DFT results

With MACE-MPA-0 (machine-learned potential), we obtain for Mg2Ge2As3P in C2, No. 5 a formation enthalpy of -0.28 eV atom⁻¹.